compound	space group	system	observed	theory	result
Pt2AuCd	P2/m	-	-	DFT-PBE	average volume per atom 17.1 Å3/atom
TbBe<sub>2</sub>Si<sub>2</sub>	I4/mmm	-	-	DFT-r2SCAN	formation energy per atom -0.35 eV per atom
Zr<sub>2</sub>Ga<sub>6</sub>H	I4/mmm	-	-	DFT-r2SCAN	formation energy per atom -0.28 eV per atom
SnSe:Na (N_Na = 10^18.2 cm⁻³, T<sub>growth</sub> = 400 °C, anion share = 1)	-	-	-	HSE (33% exact exchange) defect energies in mass action	log₁₀ of the hole density in cm⁻³ 18.62; base-10 logarithm of the compensating charge per cubic centimeter 12.95; decimal logarithm of the solubility in atoms per cubic centimetre 19.25; dopant supersaturation -0.217 eV
Al<sub>4</sub>GeAs<sub>4</sub>O<sub>18</sub>	Cmm2	Va<sub>O</sub>[0]	-	DFT-r2SCAN	net magnetic moment of the vacancy supercell relative to the pristine supercell 0.00 Bohr magnetons
V<sub>3</sub>B<sub>4</sub>	Immm	-	density = 5.35 g/cm³ (Cr3B4 type)	DFT-r2SCAN	mass per unit volume 5.51 g/cm^3; cohesive energy 6.42 eV per atom; electronic density of states at the Fermi level N(E<sub>F</sub>) 0.38 per eV per atom
CaSnS<sub>3</sub>	R-3	-	-	DFT-PBEsol	mass per unit volume 3.60 g/cm^3
Ca2SmIr2	C2/m	-	-	DFT-r2SCAN	average volume per atom 25.2 Å3/atom